Task: estimate the r²SCAN result for rhombohedral LiNbO3 (space group #161).
Answer: electron DOS effective mass 7.9 m_e, conduction band effective density of states N_c at room temperature 5.6e+20 cm⁻³, splitting between the lowest and second-lowest conduction bands 0.00 eV, m_h 3.7 m_e, density-of-states mass m_d* for holes 8.8 m_e and 300 K effective density of valence-band states N_V 6.5e+20 cm⁻³

Task: estimate the r²SCAN+rVV10 result for FrBi2Cl7 (space group #65).
Answer: mean atomic volume 32.4 Å³ per atom

Q: What does r²SCAN give for Sc6ReO12 (space group #148)?
A: The absolute local spin moment on Re including SOC is 0.40 Bohr magnetons.

Task: estimate the r²SCAN result for LaYIn (space group #194).
Answer: 5d-projected electron count per La site in the occupied bands 2.2, centroid of the occupied La 5d PDOS (E_F = 0) -1.25 eV, 4f-projected electron count per La site in the occupied bands 0.1, centroid of the occupied La 4f PDOS (E_F = 0) -0.64 eV, 4d-projected electron count per Y site in the occupied bands 1.9 and centroid of the occupied Y 4d PDOS (E_F = 0) -1.20 eV

Q: What does r²SCAN give for CaY2InN (space group #123)?
A: The interband part of Im ε(ω) at a photon energy of 0.5 eV is 22, the interband part of Im ε(ω) at a photon energy of 0.75 eV is 15, the interband part of Im ε(ω) at a photon energy of 1 eV is 13, the interband part of Im ε(ω) at a photon energy of 1.25 eV is 12, the interband part of Im ε(ω) at a photon energy of 1.5 eV is 12 and the interband part of Im ε(ω) at a photon energy of 2 eV is 14.

Task: estimate the r²SCAN result for CrSn3(PO4)6 (space group #146).
Answer: K_0 61 GPa

Q: What does HSE06 give for CsYSnTe3 (space group #11)?
A: The calculated minimum direct band gap is 1.38 eV, the bandgap calculated with spin–orbit coupling (SOC) is 1.24 eV and the calculated smallest direct gap including spin–orbit coupling (SOC) is 1.24 eV.

Task: estimate the r²SCAN result for Sc5Ni2Ge (space group #140).
Answer: K_0 87 GPa

Q: What does r²SCAN+rVV10 shifted to the HSE06 gap give for Ag2HfTe3 (space group #12)?
A: The long-wavelength limit of the optical refractive index n_∞ is 3.38, the electronic contribution to the dielectric constant is 11.4, the refractive index at a wavelength of 589 nm is 3.91, the Δn(λ → ∞) is 0.254, the refractive-index anisotropy at 589 nm is 0.550 and the absorption threshold for vertical transitions at α = 1 μm⁻¹ is 1.30 eV.

Task: estimate the r²SCAN result for Tb2Ti3Si4 (space group #92).
Answer: mean atoms-in-molecules (AIM) charge on Tb 1.40 e, mean atoms-in-molecules (AIM) charge on Ti 1.21 e and mean atoms-in-molecules (AIM) charge on Si -1.61 e

Task: estimate the r²SCAN result for LaYScZn (space group P4mm).
Answer: resistivity–mean free path product along the worst axis 292 ×10⁻¹⁶ Ω m²

Task: estimate the r²SCAN result for SrAg9Zn3 (space group #12).
Answer: interband part of Im ε(ω) at a photon energy of 0.5 eV 95, interband part of Im ε(ω) at a photon energy of 0.75 eV 54, interband part of Im ε(ω) at a photon energy of 1 eV 34, interband part of Im ε(ω) at a photon energy of 1.25 eV 28, interband part of Im ε(ω) at a photon energy of 1.5 eV 18 and interband part of Im ε(ω) at a photon energy of 2 eV 9.5